According to r²SCAN + T-matrix and Boltzmann transport, Ga on C's site in 4H-SiC (P63mc) (4H polytype, hexagonal (h) C site, charge +1, 2 unpaired electrons, no free-carrier scattering, 1e20 defects/cm³) (remark: this method missed its lab check on dopants that give free carriers; the defect's scattering is probably a little low; leaves out scattering by the defect's spin or reorientation) has a lattice thermal conductivity at 300 K (perpendicular to c) of 140 W/(m K) and a lattice thermal conductivity at 300 K (along c) of 128 W/(m K).